Computed values

[hybrid DFT (HSE06)] an O vacancy with added F near the interface of amorphous HfO2 on amorphous SiO2, 5.5 Å into the amorphous SiO2 from interface 1 (remark: one site in one model; not checked against measurements): ΔE of the passivation reaction with F₂ molecules as reference, EF = midgap of a-HfO₂ (ΔE < 0 exothermic) = -3.49 eV, passivation reaction energy with HF as source and 1/2 H₂ as by-product, EF at mid-gap of amorphous HfO₂ (negative if exothermic) = -0.58 eV
[hybrid DFT (HSE06)] V_O + F near the interface of a-Al₂O₃ on a-SiO₂, 0.5 angstroms inside the Al₂O₃ (amorphous) from interface 2 (remark: one site in one model; includes a wider rearrangement of the stack; a lower structure may be missing; not checked against measurements): ΔE of the passivation reaction with F₂ molecules as reference, EF = midgap of a-Al₂O₃ (ΔE < 0 exothermic) = -5.27 eV, passivation reaction energy with HF as source and 1/2 H₂ as by-product, EF at mid-gap of amorphous Al₂O₃ (negative if exothermic) = -2.37 eV